Calculated properties

Task: estimate the DFT-HSE06 result for the (10-10) surface of Sr2LaTe3 (space group P-3m1) (11.9 Å film) (remark: doubtful: it includes the strain energy of another functional's geometry).
Answer: surface energy 0.71 J/m2

Q: What does DFT-PBEsol give for a neutral gold vacancy (8-fold site) in Y<sub>4</sub>Au<sub>3</sub>Zn (space group P4/mmm, no. 123) (pure-element reservoirs, 32-atom supercell) (remark: doubtful)?
A: The formation energy is 2.06 eV.